Calculated properties

Crystal  Symmetry  Functional  Theoretical band gap [eV]
monoclinic K2MgSn2S6  #12  r²SCAN+rVV10  2.16
triclinic BaAgF6  #2  HSE  2.19